First-principles data

Q: What does r2SCAN meta-GGA give for orthorhombic magnesium scandium zirconium oxide MgSc2ZrO6 (#73)?
A: The shear modulus is 85 GPa and the Young's modulus is 218 GPa.

Task: estimate the r2SCAN meta-GGA result for RbTlBiF6 (P21/c).
Answer: shear modulus 15 GPa and Young's modulus 39 GPa

Q: What does r2SCAN+U give for tetragonal strontium yttrium vanadium oxide Sr8YV3O16 (#87)?
A: The shear modulus is 63 GPa and the Young's modulus is 161 GPa.

Task: estimate the r2SCAN+U result for Cd2FeOsO6 (P21/c).
Answer: shear modulus 77 GPa and Young's modulus 205 GPa